Calculated properties

orthorhombic In₃BN₄ (space group Cmc2₁) by PET-OMat-S+D3(BJ) (machine-learned potential) => E_f -0.07 eV per atom
Rh2Bi (space group Fm-3m) by LDA => E_f 0.15 eV per atom
orthorhombic CoAgGe₂ (space group Pmn2₁) by PBEsol => E_f 0.05 eV per atom
MgZn4O5 (space group R3m) by PBEsol+D3(BJ) (remark: doubtful: it includes the strain energy of another functional's geometry) => E_f -1.73 eV per atom
cubic V₂C (space group Fd-3m) by RPBE (remark: doubtful: it includes the strain energy of another functional's geometry) => E_f -0.36 eV per atom [measured: V2C (phase not stated): formation enthalpy = -147.5 kJ/mol (298 K)]
cubic NiTi₂ (space group Fm-3m) by PBEsol => E_f 0.06 eV per atom [measured: NiTi2 (Fd-3m): formation enthalpy = -20 kcal/mol (298 K)]
W2In2PC (space group Amm2) by PBEsol => E_f 0.22 eV per atom
monoclinic Mg₂Ni₉O₁₃ (space group C2/m) by PBE+U => E_f -1.40 eV per atom
rhombohedral BiRuFe₂O₆ (space group R3) by PBE => E_f -1.05 eV per atom
monoclinic TiFeTe₄ (space group P2/m) by r2SCAN+rVV10 (remark: doubtful: it includes the strain energy of another functional's geometry) => E_f -0.39 eV per atom
Mg₂SnBr₆, nanosheet by PET-OMAD-S (machine-learned potential) => E_f -1.37 eV per atom
cubic TiZn₂ (space group Fd-3m) by LDA => E_f -0.27 eV per atom
LaTaP2I2 (space group R-3m) by RPBE => E_f -0.19 eV per atom
MnP-type PdSi by SevenNet-l3i5 (machine-learned potential) => E_f -0.54 eV per atom [measured: formation enthalpy = -54 kJ/mol]
rhombohedral AuAlNBr (space group R3m) by LDA (remark: doubtful: it includes the strain energy of another functional's geometry) => E_f 0.12 eV per atom
orthorhombic BaSnZr₂O₆ (space group Pmm2) by PW91 => E_f -3.07 eV per atom